When the reaction Si-O + H2O → Si-OH + H-O of one molecule with one Si-O bond in bond-switching model of amorphous SiO2 at normal density (at one 1.64 Å bond picked for a low product, with the attacked Si bonded to 4 O, and the leaving O to 2 Si at an angle of 143° to the bond, with the molecule beside it, before it reacts) is calculated with r2SCAN+rVV10 (remark: the glass is a bond-switching model), the Si···O separation of the attacked centre and the leaving atom is 1.65 Å, the distance of the molecule's oxygen atom from the attacked silicon atom is 2.73 Å, the d(O_molecule–H_transferred) is 0.97 Å and the r(leaving O···transferred H) is 2.91 Å. When the reaction Si-O + HCl → Si-Cl + H-O of one molecule with one Si-O bond in porous organosilica glass (SiCOH) with Me/Si = 2/3 (simulation cell: Si27C18O45H54) (at one 1.61 Å bond picked as typical, with the attacked Si bonded to 4 O, and the leaving O to 2 Si at an angle of 149° to the bond, at the transition state) is calculated with r2SCAN+rVV10 (remark: the glass is a bond-switching model), the Si···O separation of the attacked centre and the leaving atom is 1.89 Å, the distance of the molecule's chlorine atom from the attacked silicon atom is 2.43 Å, the d(Cl_molecule–H_transferred) is 1.86 Å and the r(leaving O···transferred H) is 1.01 Å. We ran r2SCAN+rVV10 on the reaction Si-O + H2O → Si-OH + H-O of one molecule with one Si-O bond in amorphous organosilicate dielectric (SiCOH) with a CH2 bridge fraction of 0.25 (model composition Si32C16O48H32) (at one 1.63 Å bond picked for a low transition state, with the attacked Si bonded to 4 O, and the leaving O to 2 Si at an angle of 134° to the bond, with the molecule beside it, before it reacts) (remark: the glass is a bond-switching model) and found that its Si···O separation of the attacked centre and the leaving atom is 1.63 Å, its distance of the molecule's oxygen atom from the attacked silicon atom is 4.08 Å, its d(O_molecule–H_transferred) is 0.97 Å and its r(leaving O···transferred H) is 2.73 Å. We ran r2SCAN+rVV10 on the reaction Si-O + H2 → Si-H + H-O of one molecule with one Si-O bond in phosphorus-doped oxide (PSG) with 1 P per 8 Si (Si32P4O74 cell) (at one 1.63 Å bond picked as typical, with the attacked Si bonded to 4 O, and the leaving O to 2 Si at an angle of 130° to the bond, in the product) (remark: the glass is a bond-switching model) and found that its Si···O separation of the attacked centre and the leaving atom is 3.34 Å, its distance from the molecule-derived attacking H to the attacked Si site is 1.45 Å, its internuclear distance r between the attacking and transferred H atoms of the molecule is 2.41 Å and its r(leaving O···transferred H) is 0.96 Å. When the reaction Si-O + H2 → Si-H + H-O of one molecule with one Si-O bond in Si2N2O in the amorphous state (at one 1.6 Å bond picked as typical, with the attacked Si bonded to 3 O and 1 N, and the leaving O to 2 Si at an angle of 145° to the bond, with the molecule beside it, before it reacts) is calculated with r2SCAN+rVV10 (remark: a learned potential made the glass), the Si···O separation of the attacked centre and the leaving atom is 1.60 Å, the distance from the molecule-derived attacking H to the attacked Si site is 3.22 Å, the internuclear distance r between the attacking and transferred H atoms of the molecule is 0.75 Å and the r(leaving O···transferred H) is 3.16 Å.